With hybrid DFT (HSE06), we obtain for CsKBiF₆ (P3m1) (remark: doubtful: the cell and its end members may not have kept one structure) an E_mix (ref. Cs₂BiF₆ and K₂BiF₆, both P3̄m1) of 12.11 meV/atom.